Simulation summary

amorphous InGaZnO_x (In/Ga/Zn molar ratio 3/2/1), O atom (neighbours Ga at 1.93 Å (which has 4 O), Ga at 2.00 Å (5 O), In at 2.17 Å (5 O), In at 2.46 Å (5 O)), defect-free, quenched sample 8, 1 eV broadening, energy scale calibrated to ZnO's measured peak; r²SCAN with half a core hole (remark: such values missed their lab check; a learned potential made the glass); O K-edge absorption onset at a cross section of 0.25 Mb 532.43 eV; intensity-weighted mean energy of the O K-edge absorption (528–548 eV) 538.46 eV; O K-edge XAS peak position (1st of 3 peaks) 534.7 eV; O K-edge absorption peak energy (2nd of 3 peaks) 537.6 eV; O K-edge XANES peak position (peak 3 of 3) 546.4 eV
amorphous In-Ga oxide (In:Ga = 2:1), O atom (neighbours Ga at 1.81 Å (which has 4 O), Ga at 1.96 Å (5 O), In at 2.08 Å (6 O)), defect-free, quenched sample 1, 1 eV broadening, energy scale calibrated to ZnO's measured peak; LAK with a full core hole on r²SCAN geometries (remark: such values missed their lab check; a learned potential made the glass); O K-edge absorption onset at a cross section of 0.25 Mb 531.99 eV; intensity-weighted mean energy of the O K-edge absorption (528–548 eV) 538.71 eV; O K-edge XAS peak position (1st of 2 peaks) 533.8 eV; O K-edge absorption peak energy (2nd of 2 peaks) 539.9 eV
amorphous InGaZnO_x (In/Ga/Zn molar ratio 4/1/1), O atom (neighbours Ga at 1.83 Å (which has 4 O), Ga at 2.07 Å (5 O), In at 2.26 Å (6 O), In at 2.45 Å (6 O)), defect-free, quenched sample 6, 1 eV broadening, energy scale calibrated to ZnO's measured peak; LAK with a full core hole on r²SCAN geometries (remark: such values missed their lab check; a learned potential made the glass); O K-edge absorption onset at a cross section of 0.25 Mb 532.18 eV; intensity-weighted mean energy of the O K-edge absorption (528–548 eV) 538.35 eV; O K-edge XAS peak position (1st of 4 peaks) 533.9 eV; O K-edge absorption peak energy (2nd of 4 peaks) 535.2 eV; O K-edge XANES peak position (peak 3 of 4) 537.9 eV; O K-edge XANES peak energy (peak 4 of 4) 541.5 eV
amorphous InGaZnO_x (In/Ga/Zn molar ratio 10/1/1), O atom (neighbours In at 2.11 Å (which has 5 O), In at 2.17 Å (5 O), In at 2.17 Å (6 O), In at 2.18 Å (6 O)), defect-free, quenched sample 6, 1 eV broadening, energy scale calibrated to ZnO's measured peak; r²SCAN with a full core hole (remark: such values missed their lab check; a learned potential made the glass); O K-edge absorption onset at a cross section of 0.25 Mb 531.97 eV; intensity-weighted mean energy of the O K-edge absorption (528–548 eV) 538.43 eV; O K-edge XAS peak position (1st of 4 peaks) 533.9 eV; O K-edge absorption peak energy (2nd of 4 peaks) 537.8 eV; O K-edge XANES peak position (peak 3 of 4) 539.9 eV; O K-edge XANES peak energy (peak 4 of 4) 545.4 eV
amorphous InGaZnO4 generated with a cooling rate of 3 K/ps, O atom (neighbours Ga at 2.00 Å (which has 5 O), Zn at 2.10 Å (4 O), In at 2.14 Å (5 O), In at 2.43 Å (6 O); 1.91 Å from the defect) at an O vacancy (charge +2; the missing O was bonded to 2 In and 2 Ga; nearest metals Ga at 2.0 Å, Ga at 2.3 Å, In at 2.5 Å, In at 2.5 Å and Ga at 3.0 Å), 1 eV broadening, energy scale calibrated to ZnO's measured peak; r²SCAN with a full core hole (remark: such values missed their lab check; a learned potential made the glass); O K-edge absorption onset at a cross section of 0.25 Mb 531.61 eV; intensity-weighted mean energy of the O K-edge absorption (528–548 eV) 538.20 eV; O K-edge XAS peak position (1st of 2 peaks) 534.1 eV; O K-edge absorption peak energy (2nd of 2 peaks) 538.1 eV
amorphous InGaZnO_x (In/Ga/Zn molar ratio 2/1/3), O atom (of a hydroxyl; neighbours Ga at 1.90 Å (which has 4 O), In at 2.61 Å (6 O); H at 0.984 Å; 0.98 Å from the defect) at interstitial H (charge +1; as a hydroxyl; nearest metals Ga at 2.4 Å, In at 2.6 Å, In at 2.7 Å, In at 2.8 Å and In at 3.1 Å), 1 eV broadening, energy scale calibrated to ZnO's measured peak; LAK with a full core hole on r²SCAN geometries (remark: such values missed their lab check; a learned potential made the glass); O K-edge absorption onset at a cross section of 0.25 Mb 533.12 eV; intensity-weighted mean energy of the O K-edge absorption (528–548 eV) 539.24 eV; O K-edge XAS peak position (1st of 3 peaks) 537.2 eV; O K-edge absorption peak energy (2nd of 3 peaks) 539.4 eV; O K-edge XANES peak position (peak 3 of 3) 546.7 eV
amorphous oxide of In and Ga in the atomic ratio 1:2, O atom (neighbours Ga at 1.80 Å (which has 4 O), Ga at 1.85 Å (4 O), In at 2.39 Å (6 O)), defect-free, quenched sample 6, 1 eV broadening, energy scale calibrated to ZnO's measured peak; r²SCAN with half a core hole (remark: such values missed their lab check; a learned potential made the glass); O K-edge absorption onset at a cross section of 0.25 Mb 532.50 eV; intensity-weighted mean energy of the O K-edge absorption (528–548 eV) 538.72 eV; O K-edge XAS peak position (1st of 4 peaks) 534.7 eV; O K-edge absorption peak energy (2nd of 4 peaks) 538.2 eV; O K-edge XANES peak position (peak 3 of 4) 541.5 eV; O K-edge XANES peak energy (peak 4 of 4) 545.0 eV
amorphous oxide of Ga and Zn in the atomic ratio 5:1, mean spectrum of 8 random O atoms, defect-free, quenched sample 7, 1 eV broadening, energy scale calibrated to ZnO's measured peak; r²SCAN with a full core hole (remark: such values missed their lab check; a learned potential made the glass); O K-edge absorption onset at a cross section of 0.25 Mb 532.65 eV; intensity-weighted mean energy of the O K-edge absorption (528–548 eV) 539.01 eV; O K-edge XAS peak position (1st of 2 peaks) 534.8 eV; O K-edge absorption peak energy (2nd of 2 peaks) 538.0 eV
amorphous InGaZnO_x (In/Ga/Zn molar ratio 2/3/1), O atom (neighbours Zn at 1.96 Å (which has 4 O), In at 2.11 Å (5 O), In at 2.23 Å (6 O), In at 2.46 Å (5 O); 2.14 Å from the defect) at an O vacancy (charge +2; the missing O was bonded to 2 In and 1 Ga; nearest metals In at 1.7 Å, Ga at 2.1 Å, In at 2.5 Å, Ga at 2.8 Å and Zn at 3.0 Å), 1 eV broadening, energy scale calibrated to ZnO's measured peak; r²SCAN with half a core hole (remark: such values missed their lab check; a learned potential made the glass; includes a lasting rearrangement of the glass); O K-edge absorption onset at a cross section of 0.25 Mb 531.32 eV; intensity-weighted mean energy of the O K-edge absorption (528–548 eV) 538.16 eV; O K-edge XAS peak position (1st of 2 peaks) 532.7 eV; O K-edge absorption peak energy (2nd of 2 peaks) 538.4 eV
amorphous InGaZnO_x (In/Ga/Zn molar ratio 1/4/1), O atom (neighbours Ga at 1.84 Å (which has 5 O), Ga at 1.89 Å (5 O), Ga at 2.01 Å (6 O)), defect-free, quenched sample 3, 1 eV broadening, energy scale calibrated to ZnO's measured peak; LAK with a full core hole on r²SCAN geometries (remark: such values missed their lab check; a learned potential made the glass); O K-edge absorption onset at a cross section of 0.25 Mb 532.65 eV; intensity-weighted mean energy of the O K-edge absorption (528–548 eV) 538.94 eV; O K-edge XAS peak position (1st of 3 peaks) 535.2 eV; O K-edge absorption peak energy (2nd of 3 peaks) 538.1 eV; O K-edge XANES peak position (peak 3 of 3) 539.9 eV
amorphous oxide of In and Zn in the atomic ratio 1:2, O atom (neighbours Zn at 2.02 Å (which has 4 O), Zn at 2.06 Å (4 O), Zn at 2.09 Å (4 O), In at 2.12 Å (5 O); 2.34 Å from the defect) at an O vacancy (charge +2; the missing O was bonded to 3 In and 2 Zn; nearest metals Zn at 2.2 Å, In at 2.4 Å, In at 2.4 Å, Zn at 2.4 Å and In at 2.6 Å), 1 eV broadening, energy scale calibrated to ZnO's measured peak; r²SCAN with a full core hole (remark: such values missed their lab check; a learned potential made the glass); O K-edge absorption onset at a cross section of 0.25 Mb 531.71 eV; intensity-weighted mean energy of the O K-edge absorption (528–548 eV) 538.53 eV; O K-edge XAS peak position (1st of 2 peaks) 533.8 eV; O K-edge absorption peak energy (2nd of 2 peaks) 544.7 eV
amorphous InGaZnO_x (In/Ga/Zn molar ratio 3/1/1), O atom (of a hydroxyl; neighbours Ga at 1.99 Å (which has 6 O), In at 2.21 Å (5 O), In at 2.51 Å (6 O); H at 0.982 Å; 0.98 Å from the defect) at interstitial H (charge +1; as a hydroxyl; nearest metals Ga at 2.4 Å, In at 2.6 Å, In at 2.7 Å, Zn at 2.8 Å and In at 3.0 Å), 1 eV broadening, energy scale calibrated to ZnO's measured peak; r²SCAN with a full core hole (remark: such values missed their lab check; a learned potential made the glass); O K-edge absorption onset at a cross section of 0.25 Mb 533.30 eV; intensity-weighted mean energy of the O K-edge absorption (528–548 eV) 539.46 eV; O K-edge XAS peak position (1st of 2 peaks) 536.6 eV; O K-edge absorption peak energy (2nd of 2 peaks) 539.7 eV
amorphous oxide of Ga and Zn in the atomic ratio 1:5, O atom (neighbours Ga at 1.91 Å (which has 4 O), Zn at 1.97 Å (4 O), Zn at 2.03 Å (4 O), Zn at 2.03 Å (4 O)), defect-free, quenched sample 1, 1 eV broadening, energy scale calibrated to ZnO's measured peak; LAK with a full core hole on r²SCAN geometries (remark: such values missed their lab check; a learned potential made the glass); O K-edge absorption onset at a cross section of 0.25 Mb 532.62 eV; intensity-weighted mean energy of the O K-edge absorption (528–548 eV) 538.34 eV; O K-edge XAS peak position (1st of 3 peaks) 535.8 eV; O K-edge absorption peak energy (2nd of 3 peaks) 537.6 eV; O K-edge XANES peak position (peak 3 of 3) 543.9 eV
amorphous oxide of In and Zn in the atomic ratio 1:3, O atom (neighbours Zn at 1.92 Å (which has 4 O), Zn at 1.95 Å (3 O), Zn at 1.98 Å (4 O), Zn at 2.05 Å (4 O); 2.71 Å from the defect) at an O vacancy (charge 0; the missing O was bonded to 1 In and 3 Zn; nearest metals Zn at 1.5 Å, Zn at 1.5 Å, In at 2.1 Å, Zn at 2.5 Å and Zn at 3.0 Å), 1 eV broadening, energy scale calibrated to ZnO's measured peak; r²SCAN with half a core hole (remark: such values missed their lab check; a learned potential made the glass; it may ionize in a larger cell); O K-edge absorption onset at a cross section of 0.25 Mb 531.57 eV; intensity-weighted mean energy of the O K-edge absorption (528–548 eV) 538.70 eV; O K-edge XAS peak position (1st of 2 peaks) 537.2 eV; O K-edge absorption peak energy (2nd of 2 peaks) 544.8 eV
amorphous In-Ga-Zn oxide (In:Ga:Zn = 2:1:1), O atom (neighbours Ga at 1.83 Å (which has 4 O), Zn at 2.04 Å (4 O), In at 2.13 Å (5 O), Zn at 2.32 Å (4 O); 2.01 Å from the defect) at an O vacancy (charge +2; the missing O was bonded to 1 In, 1 Ga and 2 Zn; nearest metals Zn at 1.9 Å, In at 2.4 Å, Zn at 2.8 Å, Ga at 2.8 Å and Ga at 3.6 Å), 1 eV broadening, energy scale calibrated to ZnO's measured peak; LAK with a full core hole on r²SCAN geometries (remark: such values missed their lab check; a learned potential made the glass; includes a lasting rearrangement of the glass); O K-edge absorption onset at a cross section of 0.25 Mb 532.16 eV; intensity-weighted mean energy of the O K-edge absorption (528–548 eV) 538.33 eV; O K-edge absorption peak energy (single peak) 535.1 eV
amorphous InGaZnO_x (In/Ga/Zn molar ratio 2/2/1), O atom (neighbours Ga at 1.85 Å (which has 4 O), Ga at 1.99 Å (6 O), In at 2.07 Å (6 O)), defect-free, quenched sample 7, rearranged to a lower form, 1 eV broadening, energy scale calibrated to ZnO's measured peak; r²SCAN with a full core hole (remark: such values missed their lab check; a learned potential made the glass); O K-edge absorption onset at a cross section of 0.25 Mb 531.87 eV; intensity-weighted mean energy of the O K-edge absorption (528–548 eV) 538.67 eV; O K-edge XAS peak position (1st of 4 peaks) 534.3 eV; O K-edge absorption peak energy (2nd of 4 peaks) 538.0 eV; O K-edge XANES peak position (peak 3 of 4) 541.7 eV; O K-edge XANES peak energy (peak 4 of 4) 545.7 eV
amorphous oxide of In and Zn in the atomic ratio 5:1, O atom (neighbours Zn at 1.91 Å (which has 4 O), In at 2.11 Å (6 O), In at 2.15 Å (6 O)), defect-free, quenched sample 5, rearranged to a lower form, 1 eV broadening, energy scale calibrated to ZnO's measured peak; LAK with a full core hole on r²SCAN geometries (remark: such values missed their lab check; a learned potential made the glass); O K-edge absorption onset at a cross section of 0.25 Mb 531.65 eV; intensity-weighted mean energy of the O K-edge absorption (528–548 eV) 538.17 eV; O K-edge XAS peak position (1st of 3 peaks) 533.5 eV; O K-edge absorption peak energy (2nd of 3 peaks) 537.5 eV; O K-edge XANES peak position (peak 3 of 3) 545.1 eV
amorphous oxide of In and Zn in the atomic ratio 1:5, O atom (neighbours Zn at 1.96 Å (which has 4 O), Zn at 1.98 Å (5 O), In at 2.13 Å (5 O), Zn at 2.23 Å (4 O)), defect-free, quenched sample 2, 1 eV broadening, energy scale calibrated to ZnO's measured peak; r²SCAN with half a core hole (remark: such values missed their lab check; a learned potential made the glass); O K-edge absorption onset at a cross section of 0.25 Mb 531.22 eV; intensity-weighted mean energy of the O K-edge absorption (528–548 eV) 538.63 eV; O K-edge XAS peak position (1st of 3 peaks) 533.0 eV; O K-edge absorption peak energy (2nd of 3 peaks) 534.7 eV; O K-edge XANES peak position (peak 3 of 3) 543.6 eV
amorphous oxide of In and Ga in the atomic ratio 3:1, O atom (neighbours Ga at 1.93 Å (which has 4 O), In at 2.13 Å (5 O), In at 2.27 Å (6 O), In at 2.29 Å (6 O)), defect-free, quenched sample 5, 1 eV broadening, energy scale calibrated to ZnO's measured peak; LAK with a full core hole on r²SCAN geometries (remark: such values missed their lab check; a learned potential made the glass); O K-edge absorption onset at a cross section of 0.25 Mb 532.05 eV; intensity-weighted mean energy of the O K-edge absorption (528–548 eV) 538.23 eV; O K-edge XAS peak position (1st of 2 peaks) 533.9 eV; O K-edge absorption peak energy (2nd of 2 peaks) 538.2 eV
amorphous oxide of In and Zn in the atomic ratio 1:1, O atom (neighbours Zn at 1.98 Å (which has 4 O), In at 2.15 Å (5 O), In at 2.16 Å (5 O), Zn at 2.20 Å (5 O)), defect-free, quenched sample 6, 1 eV broadening, energy scale calibrated to ZnO's measured peak; r²SCAN with half a core hole (remark: such values missed their lab check; a learned potential made the glass); O K-edge absorption onset at a cross section of 0.25 Mb 530.96 eV; intensity-weighted mean energy of the O K-edge absorption (528–548 eV) 538.46 eV; O K-edge XAS peak position (1st of 3 peaks) 534.2 eV; O K-edge absorption peak energy (2nd of 3 peaks) 537.6 eV; O K-edge XANES peak position (peak 3 of 3) 545.8 eV
amorphous oxide of In and Zn in the atomic ratio 2:1, O atom (of a hydroxyl; neighbours In at 2.25 Å (which has 5 O), In at 2.29 Å (6 O), In at 2.32 Å (6 O); H at 0.971 Å; 0.97 Å from the defect) at interstitial H (charge +1; as a hydroxyl; nearest metals Zn at 2.4 Å, In at 2.6 Å, Zn at 2.8 Å, In at 2.9 Å and In at 2.9 Å), 1 eV broadening, energy scale calibrated to ZnO's measured peak; r²SCAN with a full core hole (remark: such values missed their lab check; a learned potential made the glass); O K-edge absorption onset at a cross section of 0.25 Mb 533.32 eV; intensity-weighted mean energy of the O K-edge absorption (528–548 eV) 539.13 eV; O K-edge XAS peak position (1st of 3 peaks) 535.0 eV; O K-edge absorption peak energy (2nd of 3 peaks) 538.3 eV; O K-edge XANES peak position (peak 3 of 3) 543.9 eV
amorphous InGaZnO_x (In/Ga/Zn molar ratio 5/1/6), O atom (neighbours Zn at 1.82 Å (which has 3 O), In at 2.09 Å (5 O), In at 2.10 Å (5 O)), defect-free, quenched sample 5, 1 eV broadening, energy scale calibrated to ZnO's measured peak; LAK with a full core hole on r²SCAN geometries (remark: such values missed their lab check; a learned potential made the glass); O K-edge absorption onset at a cross section of 0.25 Mb 531.39 eV; intensity-weighted mean energy of the O K-edge absorption (528–548 eV) 538.62 eV; O K-edge XAS peak position (1st of 3 peaks) 533.4 eV; O K-edge absorption peak energy (2nd of 3 peaks) 537.8 eV; O K-edge XANES peak position (peak 3 of 3) 545.8 eV
amorphous InGaZnO_x (In/Ga/Zn molar ratio 1/1/2), O atom (of a hydroxyl; neighbours Zn at 1.94 Å (which has 4 O), Zn at 2.14 Å (5 O), Zn at 2.16 Å (4 O); H at 0.967 Å; 0.97 Å from the defect) at interstitial H (charge +1; as a hydroxyl; nearest metals Zn at 2.5 Å, Zn at 2.6 Å, Zn at 2.6 Å, Zn at 2.9 Å and Zn at 3.0 Å), 1 eV broadening, energy scale calibrated to ZnO's measured peak; r²SCAN with half a core hole (remark: such values missed their lab check; a learned potential made the glass; includes a lasting rearrangement of the glass); O K-edge absorption onset at a cross section of 0.25 Mb 533.87 eV; intensity-weighted mean energy of the O K-edge absorption (528–548 eV) 540.13 eV; O K-edge XAS peak position (1st of 3 peaks) 537.3 eV; O K-edge absorption peak energy (2nd of 3 peaks) 543.4 eV; O K-edge XANES peak position (peak 3 of 3) 545.7 eV
amorphous oxide of Ga and Zn in the atomic ratio 1:1, O atom (neighbours Ga at 1.83 Å (which has 5 O), Zn at 1.96 Å (4 O), Zn at 1.98 Å (4 O)), defect-free, quenched sample 3, 1 eV broadening, energy scale calibrated to ZnO's measured peak; r²SCAN with a full core hole (remark: such values missed their lab check; a learned potential made the glass); O K-edge absorption onset at a cross section of 0.25 Mb 532.02 eV; intensity-weighted mean energy of the O K-edge absorption (528–548 eV) 538.62 eV; O K-edge XAS peak position (1st of 3 peaks) 534.1 eV; O K-edge absorption peak energy (2nd of 3 peaks) 537.3 eV; O K-edge XANES peak position (peak 3 of 3) 546.0 eV
amorphous Ga2O3, O atom (neighbours Ga at 1.91 Å (which has 4 O), Ga at 1.93 Å (5 O), Ga at 2.24 Å (5 O), Ga at 2.27 Å (5 O); 1.55 Å from the defect) at an O vacancy (charge +2; the missing O was bonded to 3 Ga; nearest metals Ga at 1.7 Å, Ga at 2.0 Å, Ga at 2.8 Å, Ga at 3.3 Å and Ga at 3.3 Å), 1 eV broadening, energy scale calibrated to ZnO's measured peak; LAK with a full core hole on r²SCAN geometries (remark: such values missed their lab check; a learned potential made the glass; includes a lasting rearrangement of the glass); O K-edge absorption onset at a cross section of 0.25 Mb 532.21 eV; intensity-weighted mean energy of the O K-edge absorption (528–548 eV) 538.47 eV; O K-edge XAS peak position (1st of 2 peaks) 533.4 eV; O K-edge absorption peak energy (2nd of 2 peaks) 540.4 eV
amorphous oxide of Ga and Zn in the atomic ratio 1:2, O atom (neighbours Ga at 1.91 Å (which has 4 O), Ga at 1.94 Å (5 O), Ga at 2.02 Å (4 O), Zn at 2.35 Å (4 O)), defect-free, quenched sample 7, rearranged to a lower form, 1 eV broadening, energy scale calibrated to ZnO's measured peak; LAK with a full core hole on r²SCAN geometries (remark: such values missed their lab check; a learned potential made the glass); O K-edge absorption onset at a cross section of 0.25 Mb 532.69 eV; intensity-weighted mean energy of the O K-edge absorption (528–548 eV) 538.60 eV; O K-edge XAS peak position (1st of 2 peaks) 534.8 eV; O K-edge absorption peak energy (2nd of 2 peaks) 537.6 eV
amorphous InGaZnO_x (In/Ga/Zn molar ratio 2/1/2), O atom (neighbours In at 2.09 Å (which has 4 O), In at 2.12 Å (5 O), Zn at 2.17 Å (4 O), In at 2.18 Å (5 O); 2.32 Å from the defect) at an O vacancy (charge +2; the missing O was bonded to 2 In, 1 Ga and 1 Zn; nearest metals Ga at 2.1 Å, Zn at 2.4 Å, In at 2.4 Å, In at 2.7 Å and Ga at 3.0 Å), 1 eV broadening, energy scale calibrated to ZnO's measured peak; r²SCAN with a full core hole (remark: such values missed their lab check; a learned potential made the glass; includes a lasting rearrangement of the glass); O K-edge absorption onset at a cross section of 0.25 Mb 531.74 eV; intensity-weighted mean energy of the O K-edge absorption (528–548 eV) 538.34 eV; O K-edge XAS peak position (1st of 3 peaks) 532.9 eV; O K-edge absorption peak energy (2nd of 3 peaks) 537.5 eV; O K-edge XANES peak position (peak 3 of 3) 542.6 eV